r2SCAN on HSE06 geometries predicts that interstitial Hf in diamond cubic Si in Fd-3m (charge 0, spin 1, about C3v symmetry, nucleus: Si with 4 Si at 2.35 to 2.36 Å, 5.95 Å from the atom with the most spin, mean of 6 alike) (remark: the ground state is unsure; sensitive to the k-mesh) has a net spin on the atom (in its Voronoi cell) of 0.008 electrons.